Computed values

NiPtCoRu (space group P4mm), (110) surface, 5.6 Å thin film by r²SCAN (remark: doubtful) → work function 4.99 eV
3R-MoS2 (space group R3m), sheet, 2 layers by HSE06@PBE (remark: doubtful) → electron affinity 3.85 eV; vs observed: MoS2 (P63/mmc): electron affinity = 4 eV
C54 TiSi2 (space group Fddd), (010) surface, 4.1 Å thin film by PBE → surface energy 1.90 J/m²
Al2In2CdZnO8 (space group Imm2) by MACE-MPA-0 (machine-learned potential) → transverse speed of sound in a polycrystal 3.260 km/s, elastic Debye temperature 474.0 K
Bi2Te3 (space group R-3m) by rev-vdW-DF2 → calculated band gap 0.22 eV; vs observed: band gap = 0.13 eV (tetradymite-type, 300 K)
24R-SiC (space group R3m) by PBE → lattice constant a 3.095 Å, lattice constant c 60.73 Å; vs observed: a = 3.073, c = 67.86 Å (27R)
PbFCl-type SrFBr, (100) surface, 4.2 Å thin film by PBE0@PBE → calculated band gap 6.64 eV
Al3In2P2As3 (space group R3m) by SevenNet-l3i5 (machine-learned potential) → shear modulus (Hill average) 31.67 GPa, Young's modulus (Hill average) 81.19 GPa, elastic constant C11 108.2 GPa, elastic constant C12 39.66 GPa, elastic constant C13 35.56 GPa, elastic constant C33 120.7 GPa
Mg2SSe (space group P3m1), (11-20) surface, 8.3 Å film by PBEsol → electron affinity 3.15 eV
stishovite (SiO2) (space group P4_2/mnm), (100) surface, 12.7 Å thin film by HSE06@PBE → ionization energy 9.95 eV; vs observed: SiO2 (amorphous): ionisation energy = 9.4 eV
NaBa3N (space group P63/mmc) by PBEsol → formation energy -0.36 eV per atom
bcc Fe by PBEsol → lattice constant a 2.786 Å, density 8.576 g/cm³, mean distance to the nearest neighbour 2.413 Å, mean distance from Fe to its 8 nearest neighbours 2.413 Å; vs observed: a = 2.866 Å (α, cI2, 298 K), density = 7.86 g/cm³ (pure)
ordered PtGe0.5Si0.5 (space group Pmc2_1), Cu_Pt (next to 4 Ge, 4 Pt and 2 Si), on 1 of 16 sublattice sites by PBE → density of states within about 0.4 eV of the Fermi level 0.272 states/eV per atom
anatase-type SnO2, (100) surface, 6.0 Å thin film by LDA → ionization energy 6.81 eV; vs observed: SnO2 (P42/mnm): ionisation energy = 7.9 eV
Ge7C (space group P3m1), Si_Ge (site 5 of 7), on 1 of 28 sublattice sites by GFN1-xTB (tight binding) (remark: doubtful: the cells may differ in a second way, such as a distortion that only some of them made, so their differences needn't come from the stated change) → density of states within about 0.4 eV of the Fermi level 0.228 states/eV per atom
Cd4TeSSe2 (space group Cm) by r²SCAN → hole mass (harmonic mean over directions) 0.276 m_e, energy of mixing from Cd2SSe and Cd2TeSe in the Cm structure 13.26 meV/atom